r2SCAN molecular dynamics gives one impact of a neutral 25 eV Ar atom on (0001) face of β-Si3N4 carrying 6.0 NH2 and 6.0 NH groups per nm², with 2.7 HCl per nm² added (incident along the normal, on a line that passes 1.67 Å from Cl 1.9 Å above the top and 1.51 Å from H 0.5 Å above the top, slab at 0 K, depths below the host's highest atom, negative above it) (remark: one trajectory, not a mean) a nearest-neighbor distance dNN of the projectile at 1.2 fs of 3.69 Å, a nearest-neighbor distance dNN of the projectile at 7.1 fs of 3.14 Å, a nearest-neighbor distance dNN of the projectile at 13 fs of 2.62 Å, a nearest-neighbor distance dNN of the projectile at 19 fs of 2.21 Å, a nearest-neighbor distance dNN of the projectile at 25.2 fs of 2.07 Å and a nearest-neighbor distance dNN of the projectile at 31.8 fs of 2.31 Å.

r2SCAN molecular dynamics predicts that one impact of a neutral 25 eV Ar atom on low-cristobalite SiO2(101) carrying 4.9 Si-H per square nanometre (θ = 0° from the surface normal, impact parameter b = 0.66 Å (H, height 0.8 Å) and 1.16 Å (Si, depth 0.5 Å), T_slab = 0 K, depth = 0 at the topmost host atom, negative above) (remark: one trajectory, not a mean) has a nearest-neighbor distance dNN of the projectile at 41.8 fs of 1.86 Å, a nearest-neighbor distance dNN of the projectile at 42.9 fs of 1.87 Å, a nearest-neighbor distance dNN of the projectile at 94.3 fs of 2.38 Å, a nearest-neighbor distance dNN of the projectile at 115.3 fs of 2.48 Å, a nearest-neighbor distance dNN of the projectile at 136.3 fs of 3.00 Å and a nearest-neighbor distance dNN of the projectile at 178.3 fs of 3.30 Å.

r2SCAN molecular dynamics gives one impact of a neutral 25 eV Ar atom on H-terminated Si(111) with 5.2 H per nm² replaced by F (0° incidence (along the normal), aimed 0.1 Å from the top Si atom, passing an H 1.5 Å above the top at 0.10 Å and an Si at the top at 0.10 Å, slab temperature 0 K, depths from the uppermost host atom, positive into the slab) (remark: one trajectory, not a mean) a nearest-neighbor distance dNN of the projectile at 35.3 fs of 1.96 Å, a nearest-neighbor distance dNN of the projectile at 46.9 fs of 2.00 Å, a nearest-neighbor distance dNN of the projectile at 114.7 fs of 3.20 Å, a nearest-neighbor distance dNN of the projectile at 195.7 fs of 2.86 Å, a nearest-neighbor distance dNN of the projectile at 249.7 fs of 3.21 Å and a nearest-neighbor distance dNN of the projectile at 291.7 fs of 3.81 Å.

r2SCAN molecular dynamics gives one impact of a neutral 25 eV Xe atom on bare (110) face of W (impact along the surface normal, target point offset 0.1 Å from the highest W, initial lateral distances 0.10 Å to top W and 1.48 Å to subsurface W (2.1 Å deep), substrate temperature 0 K, depths referenced to the highest host atom, positive inward) (remark: one trajectory, not a mean) a nearest-neighbor distance dNN of the projectile at 76.6 fs of 2.78 Å, a nearest-neighbor distance dNN of the projectile at 111.5 fs of 3.56 Å, a nearest-neighbor distance dNN of the projectile at 147.4 fs of 4.05 Å and a nearest-neighbor distance dNN of the projectile at 183.4 fs of 4.62 Å.

r2SCAN molecular dynamics predicts that one impact of a neutral 25 eV Kr atom on Mo(110), with half a layer of O in threefold hollows (2×1) (incident along the normal, aimed at a point 0.1 Å from the highest Mo atom, on a line that passes 1.77 Å from O 1.1 Å above the top and 1.78 Å from O 1.1 Å above the top, slab at 0 K, depths below the host's highest atom, negative above it) (remark: one trajectory, not a mean) has a nearest-neighbor distance dNN of the projectile at 1.3 fs of 3.66 Å, a nearest-neighbor distance dNN of the projectile at 9.8 fs of 3.11 Å, a nearest-neighbor distance dNN of the projectile at 18.4 fs of 2.62 Å, a nearest-neighbor distance dNN of the projectile at 27.3 fs of 2.26 Å, a nearest-neighbor distance dNN of the projectile at 37.4 fs of 1.81 Å and a nearest-neighbor distance dNN of the projectile at 40 fs of 1.75 Å.

r2SCAN molecular dynamics predicts that one impact of a neutral 25 eV Ar atom on initially bare TiN(100), after 5.6 exchanges per nm² of N for O (normally incident, impact parameters 1.02 Å (O, at the top) and 1.35 Å (Ti, 0.2 Å below the top), 0 K, depth zero at the highest host atom, positive inward, negative outward) (remark: one trajectory, not a mean) has a nearest-neighbor distance dNN of the projectile at 38.5 fs of 1.91 Å, a nearest-neighbor distance dNN of the projectile at 75.9 fs of 2.59 Å, a nearest-neighbor distance dNN of the projectile at 126.4 fs of 2.67 Å, a nearest-neighbor distance dNN of the projectile at 157.3 fs of 3.22 Å, a nearest-neighbor distance dNN of the projectile at 171.3 fs of 3.58 Å and a nearest-neighbor distance dNN of the projectile at 199.4 fs of 4.48 Å.

r2SCAN molecular dynamics gives one impact of a neutral 25 eV He atom on monoclinic HfO2(-111) after fluorination to a coverage of 18.3 F/nm² (0° incidence (along the normal), aimed 0.1 Å from the top Hf atom, passing an F 1.8 Å above the top at 0.54 Å and an Hf at the top at 0.10 Å, slab temperature 0 K, depths from the uppermost host atom, positive into the slab) (remark: one trajectory, not a mean) a nearest-neighbor distance dNN of the projectile at 0.4 fs of 2.77 Å, a nearest-neighbor distance dNN of the projectile at 2.2 fs of 2.14 Å, a nearest-neighbor distance dNN of the projectile at 4.1 fs of 1.52 Å, a nearest-neighbor distance dNN of the projectile at 6.2 fs of 1.00 Å, a nearest-neighbor distance dNN of the projectile at 7.2 fs of 0.92 Å and a nearest-neighbor distance dNN of the projectile at 9.4 fs of 1.30 Å.

r2SCAN molecular dynamics predicts that one impact of a neutral 25 eV Ar atom on bare amorphous Al2O3 (incident along the normal, aimed at a point 0.1 Å from the highest Al atom, on a line that passes 0.10 Å from Al 0.5 Å below the top and 1.69 Å from O at the top, slab at 0 K, depths below the host's highest atom, negative above it) (remark: one trajectory, not a mean; a learned potential made the glass) has a nearest-neighbor distance dNN of the projectile at 1.2 fs of 3.77 Å, a nearest-neighbor distance dNN of the projectile at 7.1 fs of 3.20 Å, a nearest-neighbor distance dNN of the projectile at 13 fs of 2.56 Å, a nearest-neighbor distance dNN of the projectile at 19 fs of 1.92 Å, a nearest-neighbor distance dNN of the projectile at 25.9 fs of 1.48 Å and a nearest-neighbor distance dNN of the projectile at 27.4 fs of 1.52 Å.

r2SCAN molecular dynamics gives one impact of a neutral 25 eV Xe atom on (100) face of Si0.5Ge0.5 with a dimer reconstruction of 2×1 periodicity and one chemisorbed chlorine per dimer atom (normal incidence aimed 0.53 Å from Cl and 1.22 Å from Ge, the first 2.0 Å above the top and the second at the top, slab at 0 K, host's highest atom as depth zero with negative values above it) (remark: one trajectory, not a mean) a nearest-neighbor distance dNN of the projectile at 97.4 fs of 2.85 Å, a nearest-neighbor distance dNN of the projectile at 255.9 fs of 2.83 Å, a nearest-neighbor distance dNN of the projectile at 423.9 fs of 2.94 Å, a nearest-neighbor distance dNN of the projectile at 546.9 fs of 3.41 Å and a nearest-neighbor distance dNN of the projectile at 693.9 fs of 4.22 Å.

r2SCAN molecular dynamics gives one impact of a neutral 50 eV Ar atom on pristine MgO(100) (at normal incidence, trajectory 1.09 Å from an outermost O and 1.11 Å from an outermost Mg, 0 K substrate, depths referenced to the uppermost host atom, positive downward, negative above it) (remark: one trajectory, not a mean) a nearest-neighbor distance dNN of the projectile at 23.1 fs of 1.54 Å, a nearest-neighbor distance dNN of the projectile at 32.2 fs of 1.98 Å, a nearest-neighbor distance dNN of the projectile at 125.9 fs of 2.05 Å, a nearest-neighbor distance dNN of the projectile at 169.5 fs of 2.38 Å, a nearest-neighbor distance dNN of the projectile at 202.3 fs of 3.14 Å and a nearest-neighbor distance dNN of the projectile at 234.2 fs of 4.41 Å.

r2SCAN molecular dynamics predicts that one impact of a neutral 25 eV F atom on freestanding graphene (incident along the normal, aimed at a point 0.1 Å from the highest C atom, on a line that passes 0.10 Å from C at the top and 1.36 Å from C at the top, slab at 0 K, depths below the host's highest atom, negative above it) (remark: one trajectory, not a mean) has a nearest-neighbor distance dNN of the projectile at 63.1 fs of 3.15 Å.

r2SCAN molecular dynamics predicts that one impact of a neutral 25 eV Cl atom on bare (111) face of Cu (impact along the surface normal, target point offset 0.1 Å from the highest Cu, initial lateral distances 0.10 Å to top Cu and 1.36 Å to subsurface Cu (2.1 Å deep), substrate temperature 0 K, depths referenced to the highest host atom, positive inward) (remark: one trajectory, not a mean) has a nearest-neighbor distance dNN of the projectile at 0.7 fs of 3.26 Å, a nearest-neighbor distance dNN of the projectile at 5.9 fs of 2.63 Å, a nearest-neighbor distance dNN of the projectile at 11 fs of 2.00 Å, a nearest-neighbor distance dNN of the projectile at 16.5 fs of 1.40 Å, a nearest-neighbor distance dNN of the projectile at 18.7 fs of 1.31 Å and a nearest-neighbor distance dNN of the projectile at 32.6 fs of 2.73 Å.